Calculated properties

At the PET-OMat-S (machine-learned potential) level, monoclinic PtPdSi$_{2}$ in P2$_{1}$/m shows a wavenumber of the lowest-lying optical phonon at the Brillouin zone centre (negative if imaginary) of 45.09 cm^-1.
According to PET-MAD-S 1.6 (machine-learned potential), Ru2GeSi in P21 has a wavenumber of the lowest-lying optical phonon at the Brillouin zone centre (negative if imaginary) of 115.4 cm^-1.
According to PET-OMAD-S (machine-learned potential), trigonal HfZr$_{2}$N$_{3}$ in P$\bar{3}$m1 has a wavenumber of the lowest-lying optical phonon at the Brillouin zone centre (negative if imaginary) of 122.7 cm^-1.
According to DFT (PBEsol), trigonal Hf$_{2}$TaC$_{3}$ in P$\bar{3}$m1 has a wavenumber of the lowest-lying optical phonon at the Brillouin zone centre (negative if imaginary) of 106.8 cm^-1.
At the DFT (PBE) level, MgHgZnTe3 in P3m1 shows a wavenumber of the lowest-lying optical phonon at the Brillouin zone centre (negative if imaginary) of 23.34 cm^-1.
According to PET-OMAD-S (machine-learned potential), monoclinic Mo$_{6}$C$_{5}$ in C2/m has a wavenumber of the lowest-lying optical phonon at the Brillouin zone centre (negative if imaginary) of 115.5 cm^-1.
According to SevenNet-l3i5 (machine-learned potential), rhombohedral Hf$_{3}$TiC$_{4}$ in R$\bar{3}$m has a wavenumber of the lowest-lying optical phonon at the Brillouin zone centre (negative if imaginary) of 90.82 cm^-1.
According to rVV10, monoclinic HfTiS$_{2}$Se$_{2}$ in P2/m has a wavenumber of the lowest-lying optical phonon at the Brillouin zone centre (negative if imaginary) of -124.0 cm^-1.
According to PET-OMAD-S (machine-learned potential), tetragonal Ti$_{2}$ZrCN$_{2}$ in I4/mmm has a wavenumber of the lowest-lying optical phonon at the Brillouin zone centre (negative if imaginary) of 199.2 cm^-1.
At the PET-OMat-S (machine-learned potential) level, trigonal LiAg$_{2}$ in P$\bar{3}$m1 shows a wavenumber of the lowest-lying optical phonon at the Brillouin zone centre (negative if imaginary) of 52.58 cm^-1.
At the EAM (force field) level, monoclinic Fe$_{3}$Co$_{2}$Pt in P2/m shows a wavenumber of the lowest-lying optical phonon at the Brillouin zone centre (negative if imaginary) of 72.05 cm^-1.
At the DFT (PBEsol) level, Ga3Al2AsSb4 in Cm shows a wavenumber of the lowest-lying optical phonon at the Brillouin zone centre (negative if imaginary) of 48.23 cm^-1.
At the DFT (PBEsol) level, orthorhombic RuNiSi$_{2}$ in Pmn2$_{1}$ shows a wavenumber of the lowest-lying optical phonon at the Brillouin zone centre (negative if imaginary) of 121.8 cm^-1.
At the DFT (PBEsol) level, rhombohedral MgCdZn$_{2}$S$_{4}$ in R3m shows a wavenumber of the lowest-lying optical phonon at the Brillouin zone centre (negative if imaginary) of 41.24 cm^-1.
According to SevenNet-l3i5 (machine-learned potential), orthorhombic Nb$_{6}$AsP$_{5}$ in Imm2 has a wavenumber of the lowest-lying optical phonon at the Brillouin zone centre (negative if imaginary) of 105.0 cm^-1.
According to DFT (PBE), orthorhombic In$_{2}$TeS in Pmn2$_{1}$ has a wavenumber of the lowest-lying optical phonon at the Brillouin zone centre (negative if imaginary) of 32.27 cm^-1.
At the PET-OMat-S (machine-learned potential) level, monoclinic ZrVNi$_{4}$ in C2/m shows a wavenumber of the lowest-lying optical phonon at the Brillouin zone centre (negative if imaginary) of 125.1 cm^-1.
At the PET-OMAD-S (machine-learned potential) level, orthorhombic TiWAsP in Imm2 shows a wavenumber of the lowest-lying optical phonon at the Brillouin zone centre (negative if imaginary) of 150.7 cm^-1.
According to DFT (PBE), monoclinic ScGaO$_{3}$ in C2/m has a wavenumber of the lowest-lying optical phonon at the Brillouin zone centre (negative if imaginary) of 91.72 cm^-1.
At the PET-OMat-S (machine-learned potential) level, Fe2PtPd in P4/mmm shows a wavenumber of the lowest-lying optical phonon at the Brillouin zone centre (negative if imaginary) of 85.89 cm^-1.
At the DFT (PBE) level, tetragonal RhCuAl$_{4}$ in I422 shows a wavenumber of the lowest-lying optical phonon at the Brillouin zone centre (negative if imaginary) of 133.9 cm^-1.
At the MACE-MPA-0+D3(BJ) (machine-learned potential) level, MgGeO3 in C2/m shows a wavenumber of the lowest-lying optical phonon at the Brillouin zone centre (negative if imaginary) of 135.3 cm^-1.
At the PET-OMat-S (machine-learned potential) level, trigonal PdAgCuIn in P3m1 shows a wavenumber of the lowest-lying optical phonon at the Brillouin zone centre (negative if imaginary) of 61.27 cm^-1.
At the SevenNet-0 (machine-learned potential) level, trigonal NbMo$_{2}$ in P$\bar{3}$m1 shows a wavenumber of the lowest-lying optical phonon at the Brillouin zone centre (negative if imaginary) of 117.6 cm^-1.
At the DFT (PBEsol) level, monoclinic Ti$_{5}$VC$_{6}$ in C2/m shows a wavenumber of the lowest-lying optical phonon at the Brillouin zone centre (negative if imaginary) of 241.2 cm^-1.
According to PET-MAD-S 1.6 (machine-learned potential), orthorhombic PtPdZn$_{2}$ in Pmmm has a wavenumber of the lowest-lying optical phonon at the Brillouin zone centre (negative if imaginary) of 98.06 cm^-1.
According to SevenNet-l3i5 (machine-learned potential), trigonal TaMoN$_{2}$ in P$\bar{3}$m1 has a wavenumber of the lowest-lying optical phonon at the Brillouin zone centre (negative if imaginary) of 39.77 cm^-1.
According to DFT (PBE), tetragonal ScV$_{4}$N$_{5}$ in P4/mmm has a wavenumber of the lowest-lying optical phonon at the Brillouin zone centre (negative if imaginary) of -61.03 cm^-1.
At the MACE-MPA-0+D3(BJ) (machine-learned potential) level, GaAl4P5 in Imm2 shows a wavenumber of the lowest-lying optical phonon at the Brillouin zone centre (negative if imaginary) of 85.59 cm^-1.
According to DFT (PBE), orthorhombic MoRuAl$_{4}$ in Cmmm has a wavenumber of the lowest-lying optical phonon at the Brillouin zone centre (negative if imaginary) of -88.92 cm^-1.
At the PET-OMAD-S (machine-learned potential) level, rhombohedral PdPtTe$_{2}$ in R3m shows a wavenumber of the lowest-lying optical phonon at the Brillouin zone centre (negative if imaginary) of 83.85 cm^-1.
At the MACE-MPA-0 (machine-learned potential) level, orthorhombic CoPt$_{2}$Ni in Pmmm shows a wavenumber of the lowest-lying optical phonon at the Brillouin zone centre (negative if imaginary) of 82.28 cm^-1.